First-principles data

Within r²SCAN, Ba3SrIn (Pmma) is found to have a 5p-projected electron count per Ba site in the occupied bands of 6.0, a mean energy of the filled barium 5p states measured from the Fermi level of -14.54 eV, a 5s-projected electron count per In site in the occupied bands of 1.8, a mean energy of the filled indium 5s states measured from the Fermi level of -4.94 eV, a 5p-projected electron count per In site in the occupied bands of 3.2 and a mean energy of the filled indium 5p states measured from the Fermi level of -0.84 eV.
SnCs2Br2F4 (I4/mmm) was studied in r2SCAN+rVV10, where its 4p-projected electron count per Br site in the occupied bands equals 5.4, its mean energy of the filled bromine 4p states measured from the valence band edge equals -0.66 eV, its 2p-projected electron count per F site in the occupied bands equals 5.7 and its mean energy of the filled fluorine 2p states measured from the valence band edge equals -2.74 eV.
C12H12CuN4O4 (C2/c) was studied in r2SCAN+rVV10, where its 3d-projected electron count per Cu site in the occupied bands equals 9.3, its mean energy of the filled copper 3d states measured from the valence band edge equals -2.22 eV, its 2p-projected electron count per C site in the occupied bands equals 2.6, its mean energy of the filled carbon 2p states measured from the valence band edge equals -5.76 eV, its 2p-projected electron count per O site in the occupied bands equals 4.7 and its mean energy of the filled oxygen 2p states measured from the valence band edge equals -4.27 eV.
Within r²SCAN, titanium monotelluride (P-6m2) is found to have a 3d-projected electron count per Ti site in the occupied bands of 3.1, a mean energy of the filled titanium 3d states measured from the Fermi level of -1.93 eV, a 5s-projected electron count per Te site in the occupied bands of 1.7, a mean energy of the filled tellurium 5s states measured from the Fermi level of -12.59 eV, a 5p-projected electron count per Te site in the occupied bands of 4.4 and a mean energy of the filled tellurium 5p states measured from the Fermi level of -4.35 eV.
SnNb5 (Cmmm) was studied in r²SCAN, where its 4d-projected electron count per Nb site in the occupied bands equals 4.3, its mean energy of the filled niobium 4d states measured from the Fermi level equals -1.82 eV, its 5s-projected electron count per Sn site in the occupied bands equals 1.2, its mean energy of the filled tin 5s states measured from the Fermi level equals -8.42 eV, its 5p-projected electron count per Sn site in the occupied bands equals 2.9 and its mean energy of the filled tin 5p states measured from the Fermi level equals -3.30 eV.
Within r²SCAN, GaMgCa2N (P4/mmm) is found to have a 4s-projected electron count per Ga site in the occupied bands of 1.7, a mean energy of the filled gallium 4s states measured from the Fermi level of -5.79 eV, a 4p-projected electron count per Ga site in the occupied bands of 3.1, a mean energy of the filled gallium 4p states measured from the Fermi level of -1.02 eV, a 2p-projected electron count per N site in the occupied bands of 4.9 and a mean energy of the filled nitrogen 2p states measured from the Fermi level of -2.36 eV.
Within r²SCAN, Ni5Fe7 (Cmmm) is found to have a 3d-projected electron count per Fe site in the occupied bands of 6.7, a mean energy of the filled iron 3d states measured from the Fermi level of -3.10 eV, a 3d-projected electron count per Ni site in the occupied bands of 8.8 and a mean energy of the filled nickel 3d states measured from the Fermi level of -2.48 eV.
Within r2SCAN+U, Na5Fe3F14 (P21/c) is found to have a 3d-projected electron count per Fe site in the occupied bands of 5.5, a mean energy of the filled iron 3d states measured from the valence band edge of -5.27 eV, a 2p-projected electron count per F site in the occupied bands of 5.7 and a mean energy of the filled fluorine 2p states measured from the valence band edge of -2.32 eV.
InTlNaCl6 (P-31c) was studied in r2SCAN+rVV10, where its 3p-projected electron count per Cl site in the occupied bands equals 5.4 and its mean energy of the filled chlorine 3p states measured from the valence band edge equals -2.77 eV.
Within r²SCAN, Ba6RhCuAu2 (R3) is found to have a 5p-projected electron count per Ba site in the occupied bands of 6.0, a mean energy of the filled barium 5p states measured from the Fermi level of -14.20 eV, a 4d-projected electron count per Rh site in the occupied bands of 9.1, a mean energy of the filled rhodium 4d states measured from the Fermi level of -1.72 eV, a 3d-projected electron count per Cu site in the occupied bands of 9.9 and a mean energy of the filled copper 3d states measured from the Fermi level of -2.71 eV.
tin(II) tetrachloroaluminate (C2/c) was studied in r2SCAN+rVV10, where its 3p-projected electron count per Al site in the occupied bands equals 1.4, its 5s-projected electron count per Sn site in the occupied bands equals 2.0, its mean energy of the filled tin 5s states measured from the valence band edge equals -4.06 eV, its 5p-projected electron count per Sn site in the occupied bands equals 1.2, its 3p-projected electron count per Cl site in the occupied bands equals 5.4 and its mean energy of the filled chlorine 3p states measured from the valence band edge equals -1.97 eV.
CuCo (P-3m1) was studied in r²SCAN, where its 3d-projected electron count per Co site in the occupied bands equals 7.8, its mean energy of the filled cobalt 3d states measured from the Fermi level equals -2.77 eV, its 3d-projected electron count per Cu site in the occupied bands equals 9.8 and its mean energy of the filled copper 3d states measured from the Fermi level equals -3.09 eV.
Within r²SCAN, GaCoFe3 (Cm) is found to have a 3d-projected electron count per Fe site in the occupied bands of 6.7, a mean energy of the filled iron 3d states measured from the Fermi level of -2.75 eV, a 3d-projected electron count per Co site in the occupied bands of 7.8, a mean energy of the filled cobalt 3d states measured from the Fermi level of -2.63 eV, a 4s-projected electron count per Ga site in the occupied bands of 1.3 and a mean energy of the filled gallium 4s states measured from the Fermi level of -7.64 eV.
Within r2SCAN+rVV10, C14H20CuN10O8 (P-1) is found to have a 3d-projected electron count per Cu site in the occupied bands of 9.3, a mean energy of the filled copper 3d states measured from the valence band edge of -1.98 eV, a 2p-projected electron count per C site in the occupied bands of 2.8, a mean energy of the filled carbon 2p states measured from the valence band edge of -4.97 eV, a 2p-projected electron count per O site in the occupied bands of 4.7 and a mean energy of the filled oxygen 2p states measured from the valence band edge of -3.24 eV.
Within r2SCAN+U, FeAlW2O8 (P-1) is found to have a 2p-projected electron count per O site in the occupied bands of 5.0 and a mean energy of the filled oxygen 2p states measured from the valence band edge of -4.56 eV.
Within r2SCAN+rVV10, Cs3KZn2Cl8 (P-3m1) is found to have a 3p-projected electron count per Cl site in the occupied bands of 5.7 and a mean energy of the filled chlorine 3p states measured from the valence band edge of -1.01 eV.
Within r²SCAN, AgGa14Al (P4/mmm) is found to have a 4d-projected electron count per Ag site in the occupied bands of 9.7, a mean energy of the filled silver 4d states measured from the Fermi level of -5.45 eV, a 4s-projected electron count per Ga site in the occupied bands of 1.2, a mean energy of the filled gallium 4s states measured from the Fermi level of -5.29 eV, a 4p-projected electron count per Ga site in the occupied bands of 1.8 and a mean energy of the filled gallium 4p states measured from the Fermi level of -4.52 eV.
Within r2SCAN+rVV10, Ga2Ac2S (R-3m) is found to have a 3p-projected electron count per S site in the occupied bands of 4.5 and a mean energy of the filled sulfur 3p states measured from the Fermi level of -4.28 eV.
Na2Zn(SeO4)2·2H2O (P-1) was studied in r²SCAN, where its 3d-projected electron count per Zn site in the occupied bands equals 10, its mean energy of the filled zinc 3d states measured from the valence band edge equals -3.58 eV, its 1s-projected electron count per H site in the occupied bands equals 0.4, its mean energy of the filled hydrogen 1s states measured from the valence band edge equals -7.01 eV, its 4p-projected electron count per Se site in the occupied bands equals 1.4 and its mean energy of the filled selenium 4p states measured from the valence band edge equals -5.17 eV.
Within r²SCAN, ScBa2HO3 (I4mm) is found to have a 5p-projected electron count per Ba site in the occupied bands of 5.9, a mean energy of the filled barium 5p states measured from the valence band edge of -10.85 eV, a 3d-projected electron count per Sc site in the occupied bands of 1.4, a mean energy of the filled scandium 3d states measured from the valence band edge of -1.77 eV, a 2p-projected electron count per O site in the occupied bands of 5.2 and a mean energy of the filled oxygen 2p states measured from the valence band edge of -1.28 eV.
Within r²SCAN, ZnY4N2S (P-6m2) is found to have a 4d-projected electron count per Y site in the occupied bands of 1.8, a mean energy of the filled yttrium 4d states measured from the Fermi level of -2.76 eV, a 3d-projected electron count per Zn site in the occupied bands of 9.9, a mean energy of the filled zinc 3d states measured from the Fermi level of -7.21 eV, a 2p-projected electron count per N site in the occupied bands of 4.1 and a mean energy of the filled nitrogen 2p states measured from the Fermi level of -3.68 eV.
Within r²SCAN, Co4Si5 (P2_1/m) is found to have a 3d-projected electron count per Co site in the occupied bands of 8.1, a mean energy of the filled cobalt 3d states measured from the Fermi level of -2.10 eV, a 3p-projected electron count per Si site in the occupied bands of 2.8 and a mean energy of the filled silicon 3p states measured from the Fermi level of -4.57 eV.
Ru18Co2Ti9B8 (P4/mbm) was studied in r²SCAN, where its 2p-projected electron count per B site in the occupied bands equals 2.5 and its mean energy of the filled boron 2p states measured from the Fermi level equals -4.33 eV.
Within r2SCAN+rVV10, AlLa6Sb2 (P-62m) is found to have a 5s-projected electron count per Sb site in the occupied bands of 1.5, a mean energy of the filled antimony 5s states measured from the Fermi level of -9.38 eV, a 5p-projected electron count per Sb site in the occupied bands of 3.7 and a mean energy of the filled antimony 5p states measured from the Fermi level of -2.71 eV.